| Crystal | Space group | Method | Magnetic moment per atom [Bohr magnetons per atom] |
|---|---|---|---|
| Li₄H | No. 221 | r²SCAN | 0.00 |
| CsGeTaS₅ | No. 1 | r2SCAN+rVV10 | 0.00 |